Computed values

compound  space group  case  method  remark  result
rocksalt CsBr (001) surface  Fm-3m  thickness t = 7.2 Å  revPBE+D3(BJ)  -  electron affinity 1.11 eV
stannite-type Cu2ZnSnS4  -  neutral vacant Cu site, 32-atom cell, μ_i = μ_i(pure element)  PW91  doubtful: it includes the strain energy of another functional's geometry  E_form 0.59 eV